First-principles data

Task: estimate the rev-vdW-DF2 result for CH2CHCHO* → CH2CHCO* + H* on Ru(0001).
Answer: C-H distance in the transition state (breaking bond) 1.51 Å, magnitude of the transition state's imaginary frequency (rigid slab) 698 cm-1, net Bader charge on the adsorbate in the transition state -0.76 e and zero-point correction to the forward barrier -0.14 eV

Q: What does rev-vdW-DF2 give for the reaction Ru(acac)3* → Ru(CH3C(O)CC(CH3)O)(acac)2* + H* on Al-terminated RuAl(100) precovered with 1.2 acac per nm² (1.61 nm² cell, acac: acetylacetonate) (remark: the barrier may be too high, as the path starts above the reactants' lowest state)?
A: The C-H distance in the transition state (breaking bond) is 1.45 Å, the magnitude of the transition state's imaginary frequency (rigid slab) is 1171 cm-1, the net Bader charge on the adsorbate in the transition state is -3.19 e and the zero-point correction to the forward barrier is -0.16 eV.

Task: estimate the rev-vdW-DF2 result for CH2* → CH* + H* on Mo(111).
Answer: C-H distance in the transition state (breaking bond) 1.43 Å, magnitude of the transition state's imaginary frequency (rigid slab) 815 cm-1, net Bader charge on the adsorbate in the transition state -1.07 e and zero-point correction to the forward barrier -0.13 eV

Q: What does rev-vdW-DF2 give for C2H5* → C2H4* + H* on the Si-terminated tetragonal WSi2(112) surface?
A: The C-H distance in the transition state (breaking bond) is 1.66 Å, the magnitude of the transition state's imaginary frequency (rigid slab) is 591 cm-1, the net Bader charge on the adsorbate in the transition state is -0.51 e and the zero-point correction to the forward barrier is -0.16 eV.

Task: estimate the rev-vdW-DF2 result for the reaction Ni(EtCp)2* + O* → Ni(cyclo[C(CHCH3)CHCHCHCH])(EtCp)* + OH* on Ni(111) (remark: the barrier may be too low, as DFT didn't follow the whole path).
Answer: C-H distance in the transition state (breaking bond) 1.56 Å, H-O distance in the transition state (forming bond) 1.10 Å, magnitude of the transition state's imaginary frequency (rigid slab) 402 cm-1, net Bader charge on the adsorbate in the transition state -0.66 e and zero-point correction to the forward barrier -0.15 eV

Task: estimate the rev-vdW-DF2 result for CH3NCHCH* → CH3NCHC* + H* on Co/Si-terminated CoSi(100) (remark: the barrier may be too low, as DFT didn't follow the whole path).
Answer: C-H distance in the transition state (breaking bond) 1.77 Å, magnitude of the transition state's imaginary frequency (rigid slab) 590 cm-1, net Bader charge on the adsorbate in the transition state -1.16 e and zero-point correction to the forward barrier -0.15 eV

Q: What does rev-vdW-DF2 give for CHCHCHC* → CCHCHC* + H* on Rh(111)?
A: The C-H distance in the transition state (breaking bond) is 1.57 Å, the magnitude of the transition state's imaginary frequency (rigid slab) is 785 cm-1, the net Bader charge on the adsorbate in the transition state is -0.56 e and the zero-point correction to the forward barrier is -0.12 eV.

Task: estimate the rev-vdW-DF2 result for CH3C(CH2)NCCH3(a) → CH3C(CH)NCCH3(a) + H(a) on the Si-terminated (111) face of CoSi2.
Answer: C-H distance in the transition state (breaking bond) 1.67 Å, magnitude of the transition state's imaginary frequency (rigid slab) 619 cm-1, net Bader charge on the adsorbate in the transition state -1.94 e and zero-point correction to the forward barrier -0.15 eV